DFT results

[DFT-HSE06] tetragonal TaRu (P4/mmm), cell and coordinates from the r²SCAN meta-GGA (remark: the lattice has imaginary phonons at 295 K in one or more functionals): G/A (ballistic) across (001) = 1.32 ×10¹⁵ S/m², G/A (ballistic) across (100) = 0.979 ×10¹⁵ S/m², G/A (ballistic) across (110) = 1.00 ×10¹⁵ S/m², G/A (ballistic) across (101) = 1.23 ×10¹⁵ S/m², G/A (ballistic) across (111) = 1.19 ×10¹⁵ S/m²
[B2GP-PLYP-D3(BJ)//ωB97X-D3(BJ)] CoF(NH2)⁻ formation by electron attachment to gas-phase CoF2(NH2) with loss of a neutral fluorine atom (remark: not checked against measurements; spin-contaminated): thermochemical threshold at 0 K = 2.04 eV
[rev-vdW-DF2] BiBr3(s), molecular crystal, SG P21/c, 4 f.u./primitive cell (remark: this method missed its lab check on differences between like compounds; the crystal's bond lengths may be wrong, to judge by measurements): Δ_subE_ZPE = -1.6 kJ/mol
[B2GP-PLYP-D3(BJ)//ωB97X-D3(BJ)] gas-phase dissociative electron attachment e⁻ + MoOCl(OtBu) → MoOCl⁻ + OtBu (remark: not checked against measurements; a ground state's spin is unsure): thermochemical threshold at 0 K = 2.98 eV